Calculated properties

DFT (r2SCAN) predicts that K3NaNb4O12 [Im-3m] (-2.4% biaxial strain in the (111) plane) has a volume of 12.3 Å³/atom. DFT (r2SCAN) predicts that Gd₃TiO [P4̄m2, no. 115] (remark: doubtful) has a volume of 22.8 Å³/atom.